LaY2Ni [No. 62] by r²SCAN => stiffness coefficient c44 17.8 GPa, stiffness coefficient c55 20.6 GPa, stiffness coefficient c66 23.3 GPa
Y2CuS [No. 63] by r²SCAN => stiffness coefficient c44 39.6 GPa, stiffness coefficient c55 65.8 GPa, stiffness coefficient c66 22.6 GPa
HfTa5C6 [No. 12] by r²SCAN => stiffness coefficient c44 256 GPa, stiffness coefficient c55 259 GPa, stiffness coefficient c66 221 GPa, stiffness coefficient c15 -47.2 GPa, stiffness coefficient c25 44.9 GPa, stiffness coefficient c35 2.0 GPa
Sc3GaO6 [No. 36] by r²SCAN => stiffness coefficient c44 64.6 GPa, stiffness coefficient c55 62.4 GPa, stiffness coefficient c66 32.5 GPa
(C2H10N2)(C4H2O4) [No. 2] by r2SCAN+rVV10 => stiffness coefficient c24 3.7 GPa, stiffness coefficient c25 8.0 GPa, stiffness coefficient c26 2.5 GPa, stiffness coefficient c34 -0.6 GPa, stiffness coefficient c35 5.9 GPa, stiffness coefficient c36 -3.9 GPa
Ba4Bi2O [No. 11] by r2SCAN+rVV10 => stiffness coefficient c11 42.5 GPa, stiffness coefficient c12 9.7 GPa, stiffness coefficient c13 15.4 GPa, stiffness coefficient c22 40.3 GPa, stiffness coefficient c23 12.3 GPa, stiffness coefficient c33 62.9 GPa
Ba3SrAu [No. 221] by r²SCAN => stiffness coefficient c11 27.9 GPa, stiffness coefficient c12 9.7 GPa, stiffness coefficient c44 8.2 GPa
LaPtCuGe2 [No. 129] by r²SCAN => stiffness coefficient c11 187 GPa, stiffness coefficient c12 68.4 GPa, stiffness coefficient c13 94.6 GPa, stiffness coefficient c33 166 GPa, stiffness coefficient c44 61.8 GPa, stiffness coefficient c66 40.6 GPa